DFT results

crystal, system, theory, remark, solution energy (taking up monoclinic ZrO2 and giving off rutile TiO2) [eV per Zr]
free-standing rutile (P42/mnm) TiO2(110) slab with 6 cation layers, "2×1 cell, bare, doped with 1 Zr for Ti per 38 Å² cell, dopants in the second cation layer", one-shot HSE06 on r2SCAN+rVV10 orbitals and geometries, not checked against measurements, 0.556